First-principles data

Within DFT-HSE06, Ge2Sc2Te5 (P-3m1, #164) is found to have a calculated band gap of 1.1 eV.
As measured, unstrained S (orthorhombic, Fddd) has a band gap of 2.6 eV. Within GW (G0W0 from PBE), S (P3_221, #154) (under uniaxial strain of +1.5% in the [1-100] direction) is found to have a calculated band gap of 2.9 eV.
Experimentally, O5Ta2 (phase not stated) has a band gap of 4.0 eV (n-type). Within HSE06@PBE, O5Ta2 (Pbam, #55) (+1.2% shear deformation between [100] and [010]) is found to have a calculated band gap of 4.8 eV.
Within DFT-HSE06, BaSrHfZrO6 (Pmmm) (on the lattice of BaSrHfTiO6) is found to have a calculated band gap of 5.1 eV.